According to SevenNet-0 (machine-learned potential), a Si-for-Ga substitution (site 2 of 3) in monoclinic In3Ga3PAs5 (Cm, monoclinic) (1 out of 9) has a substitution energy E_sub of 0.7 eV.
According to SevenNet-0 (machine-learned potential), a La-for-Y substitution in tetragonal YZnGa2 (P4/mmm, tetragonal) (1 out of 8) has a substitution energy E_sub of 0.0 eV.
According to DFT-HSE06, a Se-for-Sb substitution in rhombohedral SrCa8Sb6 (R-3, rhombohedral) (1 out of 12) (remark: doubtful: it includes the strain energy of another functional's geometry) has a substitution energy E_sub of -0.5 eV.
At the SevenNet-0 (machine-learned potential) level, a F-for-O substitution (next to 2 Bi and 1 In) in monoclinic InBiO4 (P2/c, monoclinic) (1 out of 16) shows a substitution energy E_sub of -1.9 eV.
At the DFT-HSE06 level, In substituting for Al in La3Al2O7 (I4/mmm) (1 in 8) shows a substitution energy E_sub of 5.2 eV.
At the PET-OMat-S (machine-learned potential) level, a Lu-for-Mn substitution in cubic MnCo2Ge (Fm-3m, cubic) (1 out of 8) shows a substitution energy E_sub of 0.1 eV.
According to PET-OMat-S (machine-learned potential), an Au-for-Cu substitution in orthorhombic Sc5Fe2Cu (Fmmm, orthorhombic) (1 out of 4) has a substitution energy E_sub of -1.5 eV.
At the DFT-PBEsol level, a F-for-O substitution (next to 2 Ca and 3 In) in orthorhombic calcium indate (Cmcm, orthorhombic) (1 out of 16) shows a substitution energy E_sub of 0.0 eV.